Simulation summary

Compound  Space group  Case  Functional  Result
HfSi₂  Cmcm  freestanding (010) thin film (t = 3.89 nm), 26 atomic layers, Si termination top and bottom, bulk-truncated d12(Si–Hf) = 2.10 Å, 300 K, I ∥ [001], site-projected within atomic spheres  r2SCAN meta-GGA  share of the ballistic conductance (layer 7 from the top, Hf) 5.1 %; share of the ballistic conductance (layer 8 from the top, Si) 1.1 %; share of the ballistic conductance (layer 9 from the top, Si) 1.1 %; share of the ballistic conductance (layer 10 from the top, Hf) 5.6 %; share of the ballistic conductance (layer 11 from the top, Si) 2.8 %; share of the ballistic conductance (layer 12 from the top, Hf) 6.0 %
AlSc  Pm-3m  freestanding (111) thin film (t = 0.68 nm), 7 atomic layers thick, Al-terminated top and bottom, current in the [10-1] direction at 300 K, site-projected within atomic spheres  r2SCAN meta-GGA  share of the ballistic conductance (layer 7 from the top, Al) 5.3 %
CuAl2  I4/mcm  free-standing 4.8 nm thick (110) film, 45 atomic layers, both faces Al-terminated and cut 1.35 Å above the next Al layer, 300 K, current along [001], by projection on atomic spheres  r2SCAN meta-GGA  share of the ballistic conductance (layer 19 from the top, Cu) 5.0 %; share of the ballistic conductance (layer 20 from the top, Al) 1.0 %; share of the ballistic conductance (layer 21 from the top, Al) 2.0 %; share of the ballistic conductance (layer 22 from the top, Al) 1.0 %; share of the ballistic conductance (layer 23 from the top, Cu) 5.0 %; share of the ballistic conductance (layer 24 from the top, Al) 1.0 %
Os2Al3  I4/mmm  free-standing 2.83 nm thick (001) film, 20 atomic layers, both faces Al-terminated and cut 1.26 Å above the next Os layer, 300 K, current along [010], by projection on atomic spheres  r2SCAN meta-GGA  share of the ballistic conductance (layer 7 from the top, Os) 12.5 %; share of the ballistic conductance (layer 8 from the top, Al) 0.5 %; share of the ballistic conductance (layer 9 from the top, Os) 13.2 %; share of the ballistic conductance (layer 10 from the top, Al) 1.1 %